First-principles data

Q: What does r2SCAN+rVV10 give for the band of the skeletal bend at N bonded to two C and Mo (mixed with the Mo-N stretch of N bonded to two C and Mo; one mode per cell) at the reacting site after the step O-H* + Mo(NtBu)2(NMe2)2 → O-Mo(NtBu)2(NMe2)* + HNMe2 on α-cristobalite SiO2(101) with a single-silanol density of 4.9 nm⁻² (1.6 nm² cell) (remark: such values missed their lab check in r2SCAN+rVV10; the product may have lower forms)?
A: The harmonic wavenumber is 334 cm-1 and the harmonic wavenumber with D in place of H is 291 cm-1.